Simulation summary

crystal	space group	theory	conduction-band effective mass [m_0]
Na2LiWO3F3	R3	DFT-LDA	2.93